DFT results

According to RPBE//rev-vdW-DF2, the reaction PO* → O* + P* on Rh(100) (remark: not checked against measurements) has a ΔE_rxn (species adsorbed separately) of 0.34 eV. According to r2SCAN+rVV10//rev-vdW-DF2, bond scission in adsorbed CH₃CH yielding CH₂CH* + H* on the Si/Ti-terminated (131) plane of the C54 polymorph of TiSi₂ (Miller indices for a < b < c) (remark: not checked against measurements) has a ΔE_rxn (species adsorbed separately) of 0.27 eV. According to optB88-vdW//rev-vdW-DF2, Si₂H₆(ad) → 2 SiH₃(ad) on Si-terminated TaSi₂(10-12), precovered with 9.2 Cl per nm² (slab area 1.53 × 10⁻¹⁴ cm² per cell) (remark: not checked against measurements; the surface itself rearranges; the layer rearranges into a lower form than its reference; it may split as it lands; the layer rearranges into a higher form than its reference, and a lower one may exist; the layer has a lower arrangement that the search missed; may include a further rebuilding of the surface; the layer is metastable) has a ΔE_rxn (species adsorbed separately) of 1.65 eV. According to r2SCAN+rVV10//rev-vdW-DF2, CH₃F* → CH₃* + F* on Al/Cu-terminated η2-CuAl(001) (axes b < c < a) (remark: not checked against measurements) has a ΔE_rxn (species adsorbed separately) of -2.69 eV. According to rev-vdW-DF2, the reaction Hf(cyclo[CCHCHCHCH])Cl3* → HfCl3* + cyclo[CCHCHCHCH]* on Hf/N-terminated HfN(100) (remark: this method puts whole depositions too far uphill) has a ΔE_rxn (species adsorbed separately) of 1.50 eV. According to rev-vdW-DF2//r2SCAN+rVV10, the reaction BH3(g) + Cl* → BH2* + HCl(g) (exchange with a surface group; the two bonds swap partners) at a surface Ge atom next to Ge on chlorine-covered silicon (001) 2×1 surface (slab model with a 2.36 nm² lateral cell) (remark: not checked against measurements) has a reaction energy from separated reactants to separated products of 0.38 eV. According to optB88-vdW//rev-vdW-DF2, the reaction Si2H6* → 2 SiH3* on Ni/Si-terminated NiSi(111) precovered with 1.9 (Cp) per nm² (slab area 1.54 × 10⁻¹⁴ cm² per cell) (remark: not checked against measurements) has a ΔE_rxn (species adsorbed separately) of -1.51 eV. According to HSE06-D3(BJ)//r2SCAN+rVV10, the etch step HBr(g) → Br (on 1 Al) + H (on 1 O), with the surface's O-Al and O-Al formed (HBr splitting its H-Br bond, starting over Al and O) on bare (0001) surface of α-Al₂O₃ (periodic surface cell, 1.37 nm² in area) (remark: not checked against measurements) has a reaction energy ΔE_r from the isolated reactants to the product of -2.23 eV and a ΔE of the same dissociation (separated reactants → most stable product found, not necessarily bonded as written) of -2.31 eV. At the rev-vdW-DF2 level, the bond-breaking step that turns adsorbed SiFI into adsorbed SiF plus iodine adatom on Co/Si-terminated CoSi₂(110) (remark: not checked against measurements) shows a ΔE_rxn (species adsorbed separately) of -0.61 eV. At the rev-vdW-DF2 on r2SCAN+rVV10 geometries level, the reaction Si-O + CH3OH → Si-OCH3 + H-O of one molecule with one Si-O bond in Si₃₆O₇₅H₆ model of amorphous SiO₂ with a 1:6 OH-to-Si ratio (for one representative 1.61 Å Si–O bond, attacked Si coordinated by 4 O, leaving O by 2 Si, Si–O–Si angle 156°) (remark: the same calculation in r2SCAN+rVV10 missed its lab check on reaction energies; the glass is a bond-switching model) shows a ΔE_rxn (vs. free molecule + empty glass, negative = favourable) of 0.63 eV. According to r2SCAN+rVV10//rev-vdW-DF2, the decomposition of HCOOH* to CHOH* + O* on the (10-15) surface of ruthenium precovered with ethylbenzene at 1.8 molecules per square nanometer (1.69 nm² cell, PhEt: ethylbenzene) (remark: not checked against measurements; an adsorbed state may be short-lived) has a ΔE_rxn (species adsorbed separately) of -0.72 eV. According to optB88-vdW//rev-vdW-DF2, the reaction Al(EtCp)* → Al* + (EtCp)* on Al/Ru-terminated RuAl(110) (remark: this method puts whole depositions too far uphill) has a ΔE_rxn (species adsorbed separately) of -0.12 eV. At the r2SCAN+rVV10//rev-vdW-DF2 level, the reaction C2H6* → 2 CH3* on Al/Cu-terminated θ-CuAl2(101) (remark: not checked against measurements) shows a ΔE_rxn (species adsorbed separately) of -0.26 eV. According to rev-vdW-DF2//r2SCAN+rVV10, the reaction O-H* + O-Ti(OH)3* → (O)2Ti(OH)2* + H2O (condensation; following O-H* + TiCl4 → O-TiCl3* + HCl and then O-TiCl3* + H2O → O-TiCl2(OH)* + HCl and then O-TiCl2(OH)* + H2O → O-TiCl(OH)2* + HCl and then O-TiCl(OH)2* + H2O → O-Ti(OH)3* + HCl; the grafted Ti is bonded to two O of the surface) on hydroxylated anatase TiO₂(001) with 4.7×10¹⁴ cm⁻² terminal OH groups (slab model with a 1.28 nm² lateral cell) (remark: not checked against measurements) has a reaction energy with products at infinite separation of 1.72 eV, a reaction energy to the separated products at the best site found of 0.43 eV, a pre-desorption reaction energy (to adsorbed products) of 0.29 eV and a desorption energy E_des (gaseous product) of 1.42 eV. At the HSE06-D3(BJ)//r2SCAN+rVV10 with a ωB97M-V cluster correction level, the reaction O-H* + O-Nb(OEt)4* → (O)2Nb(OEt)3* + EtOH (later ligand exchange; following O-H* + Nb(OEt)5 → O-Nb(OEt)4* + EtOH; the grafted Nb is bonded to one O and one OH of the surface) on amorphous SiO₂ with a surface OH density of 4.1 nm⁻² (simulation box cross-sectional area: 1.45 nm2) (remark: not checked against measurements; one patch of a glass that a learned potential made) shows a reaction energy ΔE with the products at infinite separation of 0.81 eV, an energy of reaction to the adsorbed products, without desorption of -0.61 eV and a desorption energy of the gaseous byproduct of 1.42 eV. According to rev-vdW-DF2, cleavage of C₂H₂* into CHC* and H* on CsCl-structured RuSi(110) with Ru/Si termination and 14.4 preadsorbed Si per nm² (slab area 0.97 × 10⁻¹⁴ cm² per cell) (remark: not checked against measurements; the surface itself rearranges; an adsorbed state may be short-lived) has a ΔE_rxn (species adsorbed separately) of 0.76 eV.